La5Ge3 in P6_3/mcm by vdW-DF-cx => spin moment of La 0.00 μB